DFT results

LDA predicts that HfCrN2 [P4/mmm, No. 123] has an average DOS within approximately ±0.2 eV of the Fermi level of 0.360 states/eV per atom, an average Fermi velocity of 5.657 10⁵ m/s, a spin polarization near EF of 15.83 % and a max. atomic spin moment ms of 2.506 Bohr magnetons. PET-OMAD-S (machine-learned potential) gives AuPt [R-3m, No. 166] a structural energy difference relative to the Pm form of -29.82 meV per atom. PBE gives IrNb [P4/mmm, No. 123] a formation enthalpy of -0.5 eV atom⁻¹. HSE06 gives Mn2Ba2Sb2O [P63/mmc, No. 194] (+2% biaxial strain in the (0001) plane) a net spin moment of 1.4 Bohr magnetons per atom.